Computed values

Ca$_{4}$Pd (Pm$\bar{3}$m) by SCAN+rVV10 → density of states within about 0.2 eV of the Fermi level 0.660 states/eV per atom
MoPd$_{3}$ (R$\bar{3}$m), applied [1$\bar{1}$00]–[11$\bar{2}$0] shear of +6.75% by OFR2 → density of states within about 0.2 eV of the Fermi level 0.956 states/eV per atom, mean Fermi velocity 4.135 10⁵ m/s, energy relative to the unstrained cell 9.497 meV/atom, shear stress 3.477 GPa